| compound | method | remark | result |
|---|---|---|---|
| gas-phase reaction Ni(MeCp)2 + NH3 → Ni(MeCp)(NH2) + MeCpH | transition-state theory on PBE0-D3(BJ) | not checked against measurements; the barrier from the reactants' complex may be much higher | log10(k_obs/s⁻¹) under pseudo-first-order conditions, 100 Pa co-reactant, 200 °C -11.3; log10(k_obs/s⁻¹) under pseudo-first-order conditions, 100 Pa co-reactant, 300 °C -8.9; log10(k_obs/s⁻¹) under pseudo-first-order conditions, 100 Pa co-reactant, 400 °C -7.3 |
| CH3N(CH2)CH3(ads) on W(110) | rev-vdW-DF2 | this method missed its lab check | ΔEf (vs. CH4(g), NH3(g), H2(g)) 1.28 eV |